Crystal & System & Theory & Remark & Energy relative to the same capacitor with a film that started polar [meV per formula unit] \\
\hline
a shorted capacitor of monoclinic (P21/c) ZrO2 (001) between O-ended IrO2(100) electrodes & 8 cation planes thick, clamped to the polar phase's lattice, twofold axis a along the polar phase's long axis, rutile IrO2 strained to fit the film, single domain & spin-polarized r²SCAN+rVV10 on geometries relaxed without spin & not checked against measurements; an electrode reconstructed; an electrode reconstructed in the reference capacitor; an interface reacted in the reference capacitor; the film didn't stay polar in the reference capacitor & 44 \\